Relaxed structures from a DFT study of an extra Cl atom in amorphous Ru72B28

They can include metastable forms, forms that only their symmetry keeps from distorting, and reference structures, such as a clean host or a free molecule. Many lattices were held, and may come from another functional. Learned potentials proposed many of the starting structures, and made any amorphous part.

A cell of the glass after its guest was taken out (30 B and 78 Ru atoms), relaxed in r2SCAN:
108
Lattice="11.254 -0.0861 0.1112 -0.0839 10.5414 -0.0226 0.1088 -0.0216 10.7288" pbc="T T T"
B 5.671 7.237 0.052
Ru 10.616 6.685 0.208
Ru 6.041 9.36 0.236
Ru 2.898 3.442 0.287
Ru 6.993 3.475 0.286
Ru 4.875 1.333 0.506
Ru 2.147 0.799 0.916
B 10.479 2.168 0.937
B 2.564 7.646 0.942
B 8.215 5.233 1.069
B 8.697 2.472 1.152
Ru 0.777 8.93 1.188
B 7.848 10.159 1.388
Ru 1.559 5.701 1.453
Ru 6.12 5.844 1.595
Ru 9.394 8.73 1.75
Ru 4.46 7.811 1.793
Ru 0.858 3.031 2.049
Ru 10.185 4.79 2.007
Ru 4.989 3.544 2.084
Ru 7.13 1.372 2.175
Ru 11.019 0.377 2.283
B 2.856 4.129 2.316
B 10.968 6.832 2.3
Ru 4.143 10.205 2.459
Ru 8.476 6.65 2.643
B 5.128 1.528 2.828
Ru 6.772 8.824 2.776
Ru 7.569 4.049 2.913
Ru 9.606 2.319 3.035
Ru 3.042 1.994 3.052
Ru 2.174 7.744 3.135
Ru 1.723 10.247 3.248
Ru 3.878 5.751 3.29
Ru 8.775 10.391 3.611
Ru 11.025 8.503 3.767
B 0.151 3.779 3.912
B 5.654 4.601 3.889
Ru 0.387 5.917 3.971
Ru 6.437 6.549 4.137
Ru 6.029 0.153 4.408
Ru 0.629 1.735 4.424
Ru 4.306 8.239 4.397
Ru 2.305 3.972 4.492
Ru 5.097 2.715 4.645
Ru 7.71 2.04 4.742
Ru 9.49 4.301 4.724
B 9.799 6.375 4.823
Ru 3.556 0.421 4.988
Ru 8.572 8.08 5.011
B 6.55 8.646 5.013
B 9.66 1.297 5.243
B 8.142 5.99 5.28
Ru 2.394 6.533 5.419
Ru 1.733 8.985 5.459
Ru 7.069 4.27 5.829
Ru 4.515 5.147 5.845
Ru 10.574 10.03 5.788
Ru 7.82 10.357 6.137
Ru 0.333 4.075 6.285
Ru 10.924 7.398 6.346
B 11.009 1.612 6.47
Ru 3.363 2.64 6.612
B 2.483 4.703 6.642
B 4.386 7.351 6.591
Ru 5.329 9.277 6.602
Ru 1.641 0.665 6.728
Ru 5.85 1.406 6.763
Ru 9.257 2.747 6.867
B 5.333 3.407 6.877
Ru 6.592 6.857 6.872
B 9.236 8.889 7.016
Ru 9.279 5.432 7.09
B 3.897 0.542 7.215
B 1.568 7.601 7.333
B 5.846 4.918 7.551
B 7.442 0.836 8.023
Ru 3.106 6.389 7.958
Ru 3 9.22 7.969
Ru 0.446 9.316 8.023
Ru 9.59 0.377 8.211
Ru 0.369 5.919 8.305
Ru 0.3 2.243 8.353
Ru 7.305 3.16 8.426
B 10.48 4.011 8.439
Ru 7.364 8.951 8.39
B 7.874 6.589 8.537
Ru 2.243 3.894 8.574
Ru 9.711 7.606 8.697
Ru 5.057 7.929 8.893
Ru 5.253 0.04 8.952
Ru 2.778 1.256 9.022
Ru 4.781 2.987 8.963
Ru 6.304 5.427 9.452
Ru 8.962 5.016 9.727
Ru 9.438 2.446 9.847
Ru 1.693 7.681 9.793
B 1.852 5.543 9.953
Ru 7.353 1.024 10.122
B 10.993 8.713 10.159
Ru 11.242 0.346 10.348
Ru 8.893 9.621 10.281
B 1.285 2.21 10.392
Ru 0.261 4.081 10.413
Ru 3.892 6.082 10.577
Ru 3.553 9.488 10.666
B 4.998 4.234 10.755
Ru 7.948 7.268 10.759

A cell of the glass with one added Cl atom (30 B, 1 Cl and 78 Ru atoms), relaxed in r2SCAN:
109
Lattice="11.254 -0.0861 0.1112 -0.0839 10.5414 -0.0226 0.1088 -0.0216 10.7288" pbc="T T T"
Ru 3.433 9.348 0.022
B 5.147 4.458 0.053
Ru 10.62 6.62 0.133
B 5.783 7.322 0.095
Ru 2.921 3.627 0.159
Ru 7.074 3.57 0.31
Ru 6.321 9.386 0.323
Ru 8.005 7.178 0.508
Ru 4.907 0.933 0.829
Ru 2.164 0.713 0.906
B 8.882 1.388 0.886
B 10.303 2.555 0.928
B 2.678 7.592 0.973
B 8.129 5.192 1.218
Ru 0.846 8.917 1.155
Ru 1.665 5.764 1.272
B 8.088 10.27 1.437
Ru 10.883 0.524 1.521
Ru 6.118 5.796 1.705
Ru 9.541 8.682 1.656
Ru 10.053 4.656 1.912
Ru 4.63 7.87 1.872
Ru 0.946 3.086 2.049
Ru 5 3.447 2.031
Ru 7.187 1.471 2.183
B 10.958 6.682 2.202
B 2.906 4.126 2.252
Ru 7.105 8.691 2.728
Ru 3.789 10.047 2.668
B 5.08 1.421 2.879
Ru 7.65 3.921 2.931
Ru 3.051 1.947 3.041
Ru 8.66 6.562 2.989
Ru 9.768 2.31 3.124
Ru 2.239 7.832 3.089
Ru 1.319 10.317 3.238
Ru 3.943 5.706 3.276
Ru 9.018 10.362 3.496
Ru 0.585 5.679 3.692
Ru 10.95 8.189 3.701
B 5.724 4.595 3.789
B 0.176 3.645 4.005
Ru 5.917 0.12 4.34
Ru 6.381 6.619 4.288
Ru 2.378 3.904 4.498
Ru 4.281 8.249 4.49
Ru 0.773 1.751 4.589
Ru 5.134 2.706 4.63
Ru 9.576 4.548 4.611
Ru 7.675 1.994 4.7
B 6.591 8.71 4.926
Ru 8.712 8.139 5.024
Ru 3.389 0.348 5.069
B 9.755 1.295 5.122
Ru 2.426 6.497 5.312
B 8.278 6.1 5.356
Ru 1.633 8.908 5.448
Ru 10.566 9.966 5.615
Ru 7.124 4.307 5.659
Ru 4.573 5.183 5.892
Ru 10.936 6.689 5.929
Ru 7.819 10.337 5.98
Ru 0.236 4.207 6.285
B 10.94 1.452 6.505
B 2.497 4.674 6.52
Ru 3.447 2.595 6.597
B 4.486 7.321 6.644
Ru 5.273 9.317 6.6
Ru 5.951 1.358 6.722
Ru 1.544 0.502 6.848
Ru 9.222 2.67 6.752
B 8.996 7.189 6.822
B 5.49 3.388 6.861
Ru 6.831 7.037 7.001
B 1.468 7.377 7.044
B 9.168 8.947 7.111
B 3.846 0.532 7.244
Ru 9.098 5.169 7.276
B 6.16 5.093 7.471
Ru 0.107 8.754 7.727
B 7.759 1.247 7.917
Ru 3.086 6.348 7.944
Ru 9.67 0.343 7.956
Ru 2.799 9.105 7.977
Ru 7.227 3.328 8.302
Ru 2.011 3.903 8.347
Ru 0.279 5.997 8.306
Ru 0.242 2.175 8.394
Ru 7.307 9.562 8.442
B 10.488 3.973 8.467
Ru 4.545 4.214 8.579
Ru 5.029 7.902 8.802
Ru 9.146 7.557 8.875
Ru 5.031 -0.039 8.959
Ru 2.61 1.362 8.959
Ru 6.571 5.69 9.465
B 7.074 7.782 9.471
Ru 0.546 10.41 9.648
Cl 4.576 2.155 9.723
Ru 9.309 2.388 9.751
B 2.04 5.407 9.841
Ru 1.698 7.591 9.798
Ru 9.072 4.989 9.906
Ru 7.152 1.111 10.072
B 10.718 8.548 10.13
Ru 0.27 4.054 10.341
Ru 9.102 10.037 10.299
B 0.947 2.018 10.588
Ru 4.029 6.196 10.552

A cell of the glass after its guest was taken out (30 B and 78 Ru atoms), relaxed in r2SCAN:
108
Lattice="11.254 -0.0861 0.1112 -0.0839 10.5414 -0.0226 0.1088 -0.0216 10.7288" pbc="T T T"
Ru 2.869 3.453 0.146
Ru 10.649 6.631 0.109
B 5.795 7.238 0.134
Ru 6.971 3.434 0.316
Ru 6.186 9.396 0.289
Ru 4.746 1.491 0.456
Ru 7.992 7.159 0.516
Ru 2.185 0.824 0.929
B 8.891 1.313 0.91
B 2.686 7.598 0.915
B 10.278 2.564 0.957
Ru 0.836 8.928 1.114
B 8.047 5.158 1.199
Ru 1.623 5.765 1.277
B 7.987 10.194 1.432
Ru 10.899 0.536 1.534
Ru 9.511 8.663 1.711
Ru 4.55 7.935 1.79
Ru 10.012 4.678 1.894
Ru 4.932 3.675 2.036
Ru 6.216 5.988 1.993
Ru 7.117 1.429 2.127
Ru 0.903 3.121 2.089
B 2.833 4.19 2.246
B 10.882 6.75 2.196
Ru 3.933 10.229 2.473
B 5.05 1.56 2.679
Ru 7.017 8.597 2.729
Ru 7.613 3.913 2.922
Ru 3.03 2.039 3.059
Ru 9.736 2.301 3.127
Ru 8.578 6.506 3.072
Ru 2.189 7.833 3.055
Ru 3.878 5.814 3.231
Ru 1.412 10.35 3.199
Ru 8.944 10.372 3.507
Ru 0.5 5.753 3.679
Ru 10.983 8.303 3.713
B 5.743 4.701 3.865
B 0.138 3.666 4.044
Ru 5.936 0.148 4.264
Ru 4.249 8.391 4.361
Ru 2.303 3.994 4.469
Ru 6.325 6.73 4.524
Ru 0.808 1.777 4.62
Ru 5.167 2.707 4.558
Ru 9.538 4.516 4.627
Ru 7.674 2.011 4.695
B 6.679 8.84 4.885
Ru 3.443 0.377 4.987
B 9.785 1.278 5.114
Ru 8.757 8.153 5.076
Ru 2.488 6.539 5.305
B 8.275 6.126 5.433
Ru 1.694 8.945 5.428
Ru 7.118 4.342 5.72
Ru 10.608 9.977 5.654
Ru 4.522 5.051 5.791
Ru 10.976 6.693 5.946
Ru 7.833 10.379 6.011
Ru 0.205 4.146 6.323
B 4.588 7.186 6.423
B 10.975 1.461 6.54
Ru 3.411 2.577 6.541
B 2.461 4.677 6.503
Ru 5.314 9.162 6.629
Ru 5.89 1.339 6.702
Ru 9.197 2.613 6.764
Ru 1.625 0.525 6.926
B 5.499 3.357 6.852
B 9.053 7.162 6.858
B 1.526 7.385 7.054
B 9.205 8.939 7.135
B 3.877 0.503 7.199
Ru 6.931 6.946 7.192
Ru 9.143 5.112 7.313
B 6.058 5.03 7.512
Ru 0.172 8.772 7.741
B 7.728 1.17 7.881
Ru 3.173 6.33 7.901
Ru 9.686 0.325 7.995
Ru 2.84 9.101 7.96
Ru 0.327 5.992 8.282
Ru 0.291 2.175 8.433
Ru 7.195 3.242 8.354
Ru 2.013 3.913 8.359
B 10.496 3.968 8.517
Ru 7.323 9.492 8.455
Ru 4.46 4.022 8.585
Ru 5.073 -0.025 8.911
Ru 9.203 7.54 8.901
Ru 5 7.902 8.935
Ru 2.91 1.51 9.061
B 7.09 7.642 9.437
Ru 6.46 5.569 9.521
Ru 0.713 10.443 9.595
Ru 9.346 2.347 9.804
Ru 1.825 7.542 9.803
B 2.1 5.394 9.857
Ru 7.147 1.091 10.032
Ru 9.025 4.953 9.974
B 10.826 8.586 10.094
Ru 9.13 9.992 10.336
Ru 0.262 4.078 10.351
B 5.146 3.882 10.537
B 0.826 2.005 10.634
Ru 4.099 5.943 10.738
Ru 3.539 9.473 10.698

A cell of the glass after its guest was taken out (30 B and 78 Ru atoms), relaxed in r2SCAN:
108
Lattice="11.254 -0.0861 0.1112 -0.0839 10.5414 -0.0226 0.1088 -0.0216 10.7288" pbc="T T T"
Ru 10.612 6.631 0.109
B 5.759 7.319 0.069
Ru 2.928 3.469 0.24
Ru 6.895 3.501 0.274
Ru 6.209 9.471 0.303
Ru 7.939 7.169 0.439
Ru 4.702 1.289 0.571
Ru 2.091 0.741 0.949
B 8.855 1.375 0.898
B 2.628 7.626 0.947
B 10.252 2.58 0.955
B 8.058 5.162 1.164
Ru 0.789 8.941 1.164
Ru 1.626 5.774 1.292
B 8.017 10.226 1.441
Ru 10.813 0.512 1.533
Ru 9.491 8.639 1.649
Ru 6.122 5.894 1.81
Ru 4.545 7.912 1.803
Ru 10.034 4.678 1.869
Ru 0.846 3.018 1.997
Ru 7.058 1.425 2.098
Ru 4.967 3.529 2.103
B 10.904 6.675 2.199
B 2.806 4.156 2.297
Ru 3.834 10.16 2.555
Ru 7.015 8.611 2.712
B 5.006 1.468 2.815
Ru 7.624 3.924 2.899
Ru 8.567 6.51 2.979
Ru 2.989 2.01 3.066
Ru 9.696 2.309 3.094
Ru 2.204 7.856 3.073
Ru 3.854 5.756 3.214
Ru 1.312 10.35 3.246
Ru 8.918 10.366 3.48
Ru 0.602 5.695 3.711
Ru 10.94 8.222 3.68
B 5.702 4.637 3.84
B 0.167 3.671 3.925
Ru 5.93 0.145 4.3
Ru 6.363 6.635 4.372
Ru 4.257 8.342 4.431
Ru 0.731 1.814 4.603
Ru 2.445 3.921 4.587
Ru 9.585 4.551 4.625
Ru 7.673 2.003 4.683
Ru 5.115 2.711 4.651
B 6.592 8.76 4.895
Ru 3.413 0.356 5.019
Ru 8.705 8.12 5.01
B 9.746 1.243 5.088
Ru 2.473 6.52 5.312
B 8.247 6.087 5.378
Ru 1.689 8.928 5.457
Ru 10.595 9.941 5.596
Ru 7.126 4.291 5.719
Ru 4.588 5.143 5.872
Ru 10.972 6.745 5.922
Ru 7.819 10.347 5.99
Ru 0.347 4.297 6.259
B 10.986 1.383 6.533
B 4.563 7.297 6.54
B 2.544 4.715 6.61
Ru 5.296 9.307 6.6
Ru 3.475 2.57 6.657
Ru 9.355 2.684 6.691
Ru 5.983 1.42 6.765
B 8.97 7.192 6.811
Ru 1.62 0.528 6.898
B 5.442 3.431 6.929
Ru 6.811 6.895 7.117
B 1.563 7.423 7.088
B 9.199 8.956 7.102
B 3.927 0.502 7.186
Ru 9.186 5.168 7.255
B 5.967 4.995 7.556
Ru 0.154 8.794 7.715
B 7.847 1.248 7.859
Ru 3.151 6.413 7.921
Ru 9.734 0.346 7.97
Ru 2.828 9.198 8.023
Ru 7.431 3.354 8.312
Ru 0.339 6.021 8.288
Ru 0.369 2.25 8.363
Ru 7.329 9.549 8.447
Ru 2.268 3.912 8.481
B 10.513 3.99 8.479
Ru 9.179 7.551 8.852
Ru 5.021 7.953 8.886
Ru 5.086 0.075 8.966
Ru 4.928 2.982 9.015
Ru 2.841 1.412 9.067
B 7.067 7.619 9.331
Ru 6.34 5.525 9.496
Ru 0.578 10.44 9.634
Ru 9.422 2.331 9.778
B 1.975 5.508 9.841
Ru 1.728 7.652 9.816
Ru 9.012 4.925 9.936
Ru 7.126 1.164 10.021
B 10.741 8.585 10.134
Ru 0.296 4.088 10.307
Ru 9.078 10.027 10.314
B 1.211 2.125 10.417
Ru 3.974 6.131 10.586
Ru 3.604 9.454 10.71
B 5.055 4.266 10.759

A cell of the glass after its guest was taken out (30 B and 78 Ru atoms), relaxed in r2SCAN:
108
Lattice="11.254 -0.0861 0.1112 -0.0839 10.5414 -0.0226 0.1088 -0.0216 10.7288" pbc="T T T"
B 4.949 4.229 0.072
Ru 7.889 7.263 0.111
Ru 6.959 3.38 0.208
Ru 10.715 6.726 0.239
Ru 6.087 9.39 0.219
Ru 2.906 3.544 0.288
Ru 4.965 1.27 0.51
B 9.393 0.87 0.714
Ru 2.158 0.903 0.896
B 2.616 7.728 0.902
B 8.031 5.126 1.049
Ru 0.856 9.072 1.141
B 10.222 2.45 1.269
Ru 1.688 5.78 1.318
B 7.93 10.217 1.31
Ru 6.039 5.762 1.556
Ru 4.535 7.808 1.757
Ru 9.443 8.648 1.8
Ru 9.987 4.688 1.876
Ru 7.15 1.489 2.132
Ru 4.979 3.462 2.075
Ru 11.002 0.647 2.196
Ru 0.887 3.189 2.156
B 2.85 4.159 2.349
B 10.587 6.756 2.337
Ru 4.047 10.178 2.437
Ru 6.925 8.726 2.628
Ru 8.35 6.558 2.655
B 5.165 1.437 2.803
Ru 7.56 3.953 2.923
Ru 3.045 1.997 3.097
Ru 2.243 7.806 3.068
Ru 3.879 5.737 3.28
Ru 1.674 10.304 3.281
Ru 9.69 2.564 3.401
Ru 8.769 10.462 3.518
Ru 0.508 5.911 3.727
Ru 11.127 8.44 3.666
B 5.663 4.59 3.834
B 0.066 3.798 4.075
Ru 6.353 6.58 4.229
Ru 6.057 0.032 4.257
Ru 4.331 8.288 4.368
Ru 0.67 1.744 4.507
Ru 2.272 3.947 4.511
Ru 5.12 2.676 4.622
Ru 9.461 5.035 4.581
Ru 7.619 1.954 4.731
Ru 8.75 7.974 4.827
B 6.658 8.653 4.905
Ru 3.593 0.383 4.985
B 9.691 1.135 5.156
Ru 2.366 6.522 5.394
Ru 1.745 8.975 5.458
B 7.928 6.188 5.595
Ru 10.562 9.868 5.643
Ru 7.079 4.211 5.743
Ru 4.499 5.042 5.818
Ru 7.83 10.229 6.019
Ru 0.307 4.613 6.143
Ru 10.97 7.084 6.232
Ru 9.52 2.886 6.403
B 10.93 1.303 6.535
B 4.119 7.617 6.516
Ru 3.475 2.584 6.628
B 2.485 4.652 6.585
Ru 5.383 9.318 6.554
Ru 1.671 0.652 6.728
Ru 5.947 1.501 6.759
B 8.35 7.45 6.918
B 5.499 3.573 7.03
Ru 6.253 6.745 7.008
B 3.973 0.492 7.159
B 9.42 8.96 7.17
Ru 9.044 5.339 7.251
B 1.451 7.553 7.336
Ru 3.165 6.333 7.923
Ru 3 9.128 7.888
Ru 0.351 9.272 7.931
B 7.418 0.703 7.981
B 4.957 5.063 7.96
Ru 9.546 0.518 8.076
Ru 0.279 2.357 8.236
Ru 7.622 3.072 8.315
B 10.303 3.933 8.334
Ru 0.387 5.856 8.401
Ru 7.406 8.974 8.361
Ru 2.292 3.827 8.509
B 7.772 6.669 8.571
Ru 9.691 7.479 8.733
Ru 5.297 0.06 8.911
Ru 5.074 7.973 8.949
Ru 2.875 1.201 8.97
Ru 4.92 2.975 8.956
Ru 6.367 5.384 9.436
Ru 1.762 7.654 9.773
Ru 9.156 4.971 9.918
B 1.984 5.483 9.864
Ru 9.564 2.389 9.984
Ru 0.119 0.452 10.059
Ru 7.424 0.995 10.112
B 11.095 8.723 10.124
B 1.43 2.258 10.228
Ru 9.026 9.575 10.251
Ru 0.347 4.069 10.423
Ru 3.985 6.103 10.531
Ru 3.58 9.544 10.659
B 5.873 7.202 10.77

A cell of the glass with one added Cl atom (30 B, 1 Cl and 78 Ru atoms), relaxed in r2SCAN:
109
Lattice="11.254 -0.0861 0.1112 -0.0839 10.5414 -0.0226 0.1088 -0.0216 10.7288" pbc="T T T"
B 4.902 4.274 0.055
Ru 10.587 6.653 0.141
B 5.76 7.325 0.125
Ru 3.328 9.438 0.059
Ru 2.892 3.431 0.263
Ru 6.975 3.64 0.255
Ru 5.958 9.506 0.404
Ru 4.563 1.308 0.597
Ru 1.891 0.778 0.856
B 10.378 2.563 0.855
B 8.311 5.423 0.956
B 2.579 7.541 1.01
B 8.603 2.547 1.137
Ru 0.849 8.901 1.106
Ru 1.55 5.665 1.327
B 7.865 10.076 1.398
Ru 6.227 5.925 1.659
Ru 9.391 8.66 1.692
Ru 4.481 7.821 1.813
Ru 10.136 4.716 1.904
Ru 7.069 1.331 2.02
Ru 0.877 3.033 2.039
Ru 5.033 3.562 2.086
B 10.982 6.727 2.21
B 2.841 4.117 2.299
Ru 4.23 10.179 2.53
Ru 11.021 0.19 2.55
Ru 7.651 4.009 2.765
Ru 6.896 8.559 2.783
B 5.181 1.539 2.876
Ru 3.078 1.908 2.872
Ru 8.594 6.523 2.938
Ru 9.682 2.259 2.95
Ru 2.153 7.613 3.091
Ru 3.916 5.706 3.28
Ru 1.812 10.099 3.261
Ru 8.642 10.43 3.499
Ru 11.008 8.301 3.67
B 5.739 4.554 3.865
Ru 0.426 5.728 3.862
B 0.189 3.618 3.971
Ru 6.374 6.549 4.341
Ru 6.1 0.153 4.448
Ru 0.83 1.644 4.435
Ru 2.412 3.843 4.448
Ru 4.273 8.183 4.382
Ru 7.682 2.144 4.642
Ru 9.483 4.242 4.598
Ru 5.116 2.67 4.677
B 9.895 6.399 4.795
B 6.451 8.662 4.906
Ru 3.539 0.424 4.993
Ru 8.555 8.166 5.025
B 9.807 1.39 5.074
B 8.242 5.99 5.112
Ru 2.407 6.392 5.361
Ru 1.877 8.875 5.45
Ru 10.657 10.044 5.534
Ru 4.496 4.955 5.791
Ru 7.129 4.389 5.882
Ru 8.223 0.136 6.014
Ru 0.444 3.906 6.228
Ru 11.131 7.345 6.211
B 11.109 1.588 6.444
B 3.772 7.73 6.465
Ru 3.413 2.535 6.576
B 2.437 4.653 6.625
Ru 5.129 9.357 6.584
Ru 1.632 0.52 6.823
Ru 5.971 1.403 6.833
Ru 9.287 2.61 6.761
Ru 9.572 5.351 6.924
B 5.385 3.442 7.008
Ru 5.937 6.707 7.07
B 3.835 0.492 7.226
B 0.066 9.289 7.199
Cl 8.038 7.995 7.313
B 7.594 5.345 7.802
Ru 3.246 6.308 7.91
B 1.026 7.92 7.882
B 7.987 1.345 8.017
B 4.869 5.003 7.977
Ru 2.926 9.005 7.995
Ru 9.867 0.132 8.12
Ru 0.533 5.84 8.156
Ru 7.108 9.899 8.154
Ru 7.214 3.304 8.343
B 10.454 3.937 8.387
Ru 0.267 2.131 8.462
Ru 2.233 3.798 8.5
Ru 9.973 7.858 8.626
Ru 4.812 2.99 9.039
Ru 5.145 8.11 9.02
Ru 4.988 0.116 9.052
Ru 2.731 1.366 9.062
Ru 0.788 9.807 9.141
Ru 8.888 5.104 9.52
Ru 6.253 5.543 9.512
Ru 9.261 2.48 9.747
Ru 1.803 7.453 9.843
B 2.033 5.343 9.893
Ru 7.024 1.206 10.097
Ru 8.563 9.662 10.146
Ru 0.205 4.148 10.262
B 1.103 2.209 10.453
B 10.514 8.758 10.502
Ru 3.969 6.113 10.608
Ru 7.978 7.313 10.664
Ru 10.686 0.554 10.802

A cell of the glass after its guest was taken out (30 B and 78 Ru atoms), relaxed in r2SCAN:
108
Lattice="11.254 -0.0861 0.1112 -0.0839 10.5414 -0.0226 0.1088 -0.0216 10.7288" pbc="T T T"
Ru 2.866 3.468 0.247
Ru 6.895 3.542 0.238
B 5.679 7.399 0.165
Ru 4.56 1.304 0.541
Ru 5.942 9.586 0.476
Ru 1.964 0.793 0.879
B 10.365 2.488 0.893
B 8.211 5.722 1.036
B 2.535 7.608 1.001
Ru 0.794 8.947 1.063
B 8.638 2.808 1.225
Ru 1.582 5.687 1.276
B 7.848 10.078 1.516
Ru 6.191 5.96 1.612
Ru 9.348 8.663 1.567
Ru 9.973 4.691 1.73
Ru 4.42 7.858 1.85
Ru 7.066 1.374 1.962
Ru 0.856 3.075 2.058
Ru 4.983 3.566 2.07
B 11.017 6.718 2.124
B 2.803 4.12 2.3
Ru 10.938 0.229 2.507
Ru 4.127 10.201 2.497
Ru 6.885 8.483 2.727
B 5.167 1.546 2.815
Ru 7.601 4.028 2.804
Ru 3.027 1.934 2.956
Ru 9.681 2.32 3.038
Ru 8.671 6.559 3.048
Ru 2.05 7.642 3.08
Ru 3.831 5.722 3.277
Ru 1.711 10.143 3.282
Ru 10.796 8.296 3.62
Ru 8.635 10.311 3.608
B 5.635 4.574 3.825
Ru 0.278 5.777 3.84
B 0.071 3.664 3.982
Ru 6.079 0.136 4.311
Ru 6.362 6.478 4.304
Ru 0.738 1.68 4.421
Ru 4.217 8.215 4.409
Ru 2.287 3.905 4.477
Ru 7.65 2.101 4.601
Ru 5.067 2.679 4.649
Ru 9.399 4.252 4.778
B 6.525 8.666 4.803
B 9.773 6.337 4.932
Ru 3.552 0.374 4.985
B 9.684 1.301 5.103
Ru 8.52 8.09 5.305
B 8.086 5.946 5.401
Ru 2.37 6.449 5.384
Ru 1.816 8.877 5.447
Ru 10.632 10 5.524
Ru 4.465 5.028 5.783
Ru 6.985 4.178 5.872
Ru 8.067 0.041 6.197
Ru 11.107 7.308 6.226
Ru 0.313 3.837 6.267
B 11.06 1.528 6.462
Ru 3.355 2.539 6.55
B 4.234 7.469 6.478
B 2.367 4.705 6.638
Ru 5.432 9.252 6.569
Ru 1.648 0.5 6.805
Ru 5.945 1.445 6.766
Ru 9.198 2.534 6.81
B 5.278 3.442 6.989
Ru 6.462 6.736 6.992
B 3.919 0.49 7.2
Ru 9.348 5.43 7.205
B 0.114 9.24 7.175
B 1.216 7.872 7.749
B 5.17 5.062 7.817
Ru 3.088 8.944 7.829
Ru 3.314 6.278 7.941
B 7.926 1.141 8.049
Ru 7.558 8.884 7.99
Ru 9.954 0.095 8.074
Ru 0.578 5.829 8.119
Ru 7.307 3.387 8.35
B 10.356 3.929 8.418
Ru 0.305 2.116 8.463
Ru 2.232 3.762 8.467
B 8.049 6.607 8.51
Ru 9.895 7.941 8.54
Ru 5.146 0.031 8.915
Ru 5.248 8.019 8.948
Ru 2.831 1.296 9.041
Ru 4.877 3 9.019
Ru 0.911 9.757 9.062
Ru 6.3 5.513 9.474
Ru 9.294 2.394 9.746
Ru 1.842 7.458 9.802
Ru 8.921 4.973 9.85
B 2.05 5.323 9.869
Ru 6.991 1.234 9.962
Ru 8.501 9.88 10.111
Ru 0.212 4.127 10.233
B 1.153 2.191 10.442
B 10.512 8.807 10.392
Ru 7.864 7.454 10.484
Ru 4.011 6.145 10.614
Ru 10.809 0.495 10.741
Ru 3.459 9.412 10.68
B 4.97 4.277 10.765
Ru 10.738 6.676 10.773

A cell of the glass after its guest was taken out (30 B and 78 Ru atoms), relaxed in r2SCAN:
108
Lattice="11.254 -0.0861 0.1112 -0.0839 10.5414 -0.0226 0.1088 -0.0216 10.7288" pbc="T T T"
B 5.704 7.332 0.135
Ru 6.921 3.447 0.192
Ru 2.9 3.469 0.263
Ru 5.967 9.549 0.437
Ru 4.634 1.327 0.541
Ru 2.037 0.815 0.84
B 2.571 7.584 0.933
B 10.368 2.413 0.979
Ru 0.868 8.955 1.024
B 8.565 6.134 1.063
B 8.665 2.841 1.265
Ru 1.619 5.657 1.319
B 7.866 9.999 1.524
Ru 9.392 8.578 1.595
Ru 6.405 6.029 1.657
Ru 10.029 4.698 1.79
Ru 4.46 7.814 1.808
Ru 7.087 1.328 1.859
Ru 0.884 3.049 2.041
Ru 5.045 3.611 2.055
B 11.056 6.77 2.151
B 2.875 4.117 2.308
Ru 10.978 0.31 2.403
Ru 4.182 10.175 2.467
Ru 6.893 8.467 2.719
B 5.231 1.556 2.779
Ru 7.676 4.011 2.796
Ru 3.097 1.967 2.911
Ru 2.09 7.637 3.041
Ru 9.738 2.361 3.119
Ru 8.675 6.462 3.171
Ru 1.735 10.146 3.214
Ru 3.871 5.731 3.311
Ru 8.707 10.396 3.505
Ru 10.93 8.4 3.624
B 5.702 4.58 3.821
Ru 0.259 5.842 3.813
B 0.139 3.654 3.997
Ru 6.116 0.208 4.328
Ru 0.831 1.669 4.411
Ru 2.253 3.957 4.439
Ru 6.341 6.501 4.361
Ru 4.207 8.198 4.376
Ru 7.672 2.133 4.616
Ru 5.122 2.683 4.631
Ru 9.504 4.42 4.682
B 6.381 8.701 4.732
Ru 3.543 0.352 4.928
B 9.768 1.24 5.06
Ru 8.373 8.164 5.083
Ru 2.367 6.437 5.389
Ru 1.713 8.837 5.404
B 8.214 6.06 5.468
Ru 10.718 9.979 5.577
Ru 7.068 4.246 5.792
Ru 4.513 5.044 5.796
Ru 8.119 0.092 6.113
Ru 10.874 7.283 6.13
Ru 0.297 3.855 6.287
B 11.099 1.502 6.436
B 4.244 7.413 6.435
Ru 3.395 2.513 6.523
B 2.405 4.651 6.606
Ru 5.403 9.241 6.551
Ru 1.688 0.473 6.76
Ru 5.999 1.429 6.798
Ru 9.25 2.516 6.751
B 9.404 8.916 6.806
B 5.378 3.452 6.933
Ru 6.366 6.67 7.048
B 8.623 7.205 6.978
B 3.97 0.425 7.123
Ru 9.354 5.167 7.208
B 0.931 7.951 7.601
Ru 2.998 8.859 7.706
B 5.113 5.01 7.89
Ru 3.315 6.211 7.924
B 7.995 1.199 7.981
Ru 7.567 8.868 8.011
Ru 9.953 0.091 8.103
Ru 0.573 5.817 8.114
Ru 7.366 3.414 8.307
Ru 0.328 2.088 8.418
Ru 2.252 3.738 8.459
B 10.389 3.849 8.553
B 8.085 6.495 8.578
Ru 10.011 7.907 8.635
Ru 5.089 -0.036 8.891
Ru 2.857 1.25 8.938
Ru 4.884 2.996 8.951
Ru 5.171 8.001 8.959
Ru 0.936 9.712 8.967
Ru 6.334 5.481 9.529
Ru 1.908 7.469 9.729
Ru 6.957 1.2 9.832
Ru 9.323 2.335 9.831
Ru 8.948 4.945 9.931
B 2.034 5.324 9.861
Ru 8.544 9.902 10.166
B 1.313 2.174 10.312
Ru 0.267 4.063 10.286
Ru 7.878 7.488 10.449
B 10.577 8.85 10.448
Ru 4.019 6.067 10.627
Ru 10.901 0.473 10.666
B 5.007 4.187 10.725
Ru 3.484 9.426 10.697
Ru 10.837 6.652 10.795
